Computed values

* Pd<sub>3</sub>Rb<sub>2</sub>S<sub>4</sub> (space group Fddd): r2SCAN+rVV10 modulus of rigidity 13 GPa, Young's modulus of elasticity 34 GPa